Formula  Case  Functional  Remark  Result
(100) face of Si0.5Ge0.5 with a dimer reconstruction of 2×1 periodicity and one chemisorbed hydrogen per dimer atom  recoil ejection of GeH from the surface, kick 50° from the outward normal at a random open azimuth to the group GeH as a whole, which has 2 Ge-Ge and 1 Ge-Si bonds to the surface and whose Ge lies 1.45 Å below the highest atom, 1.22 nm² cell at 0 K, one trajectory after a recoil of 9.039 eV  r2SCAN molecular dynamics  -  GeH restoring force (t = 18.22 fs) 1.50 eV/Å; GeH restoring force (t = 35.04 fs) 1.98 eV/Å; GeH restoring force (t = 57.9 fs) 1.37 eV/Å; GeH restoring force (t = 86.99 fs) 0.53 eV/Å; GeH restoring force (t = 119.75 fs) 0.59 eV/Å; GeH restoring force (t = 160.01 fs) 0.43 eV/Å
shorted capacitor of wurtzite Al0.67Sc0.33N (0001) on Pt(111) and under Au(111)  8 cation planes thick, ordered alloy with zigzag chains of the rarer cation, fcc Pt and fcc Au strained to fit the film, abrupt single-domain model, at the top electrode  spin-polarized r2SCAN+rVV10 on geometries relaxed without spin  the same calculation in r2SCAN+rVV10 missed its lab check; includes any change in the interface's bonding  change in the interfacial barrier E_C − E_F on ferroelectric switching (P away from minus toward the electrode) 0.86 eV
an N dangling bond (backed by two Si) with added H near the interface of Si3N4 on the polar faces of GaN  2.5 Å into the amorphous Si3N4 from interface 2, the N face, (000-1), of GaN against Si3N4  r2SCAN  one site in one model; a lower structure may be missing; not checked against measurements  energy released on binding a free H atom with the Fermi level in the middle of the GaN band gap 4.10 eV; binding energy with respect to free atomic hydrogen for a Fermi level at the GaN conduction-band edge (positive means favourable) 3.26 eV
amorphous TiO2 with one added Ir atom  net charge +3, Fermi energy at midgap, cell average over ground-state sites  PBEsol on r2SCAN geometries  not checked against measurements; a learned potential made the glass  heat of solution relative to bulk Ir 0.40 eV; solution energy relative to an isolated Ir atom -7.98 eV
β-Si3N4(0001) with 6.0 NH2 and 6.0 NH per nm², after 6.0 exchanges per nm² of NH2 for Cl  one impact of a neutral 25 eV Ar atom, incident along the normal, on a line that passes 0.08 Å from H 0.7 Å above the top and 0.49 Å from N 0.1 Å below the top, slab at 0 K, depths below the host's highest atom, negative above it  r2SCAN molecular dynamics  one trajectory, not a mean  kinetic energy (KE) of the bombarding particle after 35.9 fs 7.78 eV; kinetic energy (KE) of the bombarding particle after 44.3 fs 3.10 eV; kinetic energy (KE) of the bombarding particle after 87.8 fs 1.87 eV; kinetic energy (KE) of the bombarding particle after 123.7 fs 3.05 eV; kinetic energy (KE) of the bombarding particle after 169.5 fs 3.60 eV; kinetic energy (KE) of the bombarding particle after 199.6 fs 3.70 eV
first transition state in the aqueous cleavage of the Si-C bond of SiH-CH2 at a corner of the cage Si4(CH2)6, whose other corners bear H (a cluster model of SiC) by OH⁻  3 further explicit waters, etchant at 1 mol/L, direct path with no adduct; at this point: Si-O forms and Si-C breaks  B3LYP-D4/C-PCM  -  Si–C(leaving group) distance 2.772 Å; abs(ν_imag) 242 cm^-1; internuclear distance of the nascent Si–O bond 1.755 Å; angle between the forming bond and the leaving-group bond 171 °
amorphous In-Ga-Zn-O (In:Ga:Zn = 3:2:1)  Zn atom (bonded to 4 O; 3.12 Å from the defect) at an O vacancy holding two H (charge 0; as two H on metals; the missing O was bonded to 1 In and 2 Ga; nearest metals Ga at 2.1 Å, In at 2.1 Å, Ga at 2.4 Å, Ga at 3.2 Å and In at 3.7 Å)  r2SCAN  not checked against measurements; a learned potential made the glass; with the core hole its sign may differ  initial-state Zn 1s core-level binding energy shift relative to the Zn average in the defect-free film -0.48 eV; initial-state chemical shift of the Zn 1s XPS binding energy from the same atom's defect-free value 0.24 eV
5-layer MoSe2 (AbA/CaC/BcB/CaC/AbA stacking)  sites labeled bottom to top, uppercase for anions and lowercase for cations  HSE06 on r2SCAN+rVV10 geometries  not checked against measurements  CBM energy at 0.56 of the distance from Γ to K, referenced to the top-surface vacuum level -3.971 eV; layer-resolved CBM weight (layer 1, numbered bottom to top) 6 %; layer-resolved CBM weight (layer 2, numbered bottom to top) 24 %; layer-resolved CBM weight (layer 3, numbered bottom to top) 41 %; layer-resolved CBM weight (layer 4, numbered bottom to top) 24 %; layer-resolved CBM weight (layer 5, numbered bottom to top) 6 %